Fm-3m LaBi(100) on F-43m ScPtSb(110) by r²SCAN+rVV10 (remark: this method failed a lab check: work of separation) → W_sep 1.25 J/m^2
CuBe2GaS4 (I-4), partner: Ag(001) by r²SCAN → r2SCAN work of adhesion to Ag(001) 0.56 J/m^2, wetting ratio Wad/2γ with Ag(001) (r²SCAN) 0.28
BeSe(110) with a Li(110) overlayer by r²SCAN+rVV10 with HSE06 band edges (remark: this method failed a lab check: a barrier's change between two metals on one substrate) → ΦBn 1.12 eV, ΦBp 2.22 eV
KLaO₂(10-14) with a PtGe(001) overlayer by r²SCAN+rVV10 with HSE06 band edges (remark: this method failed a lab check: a barrier's change between two metals on one substrate) → ΦBn 2.33 eV, ΦBp 2.80 eV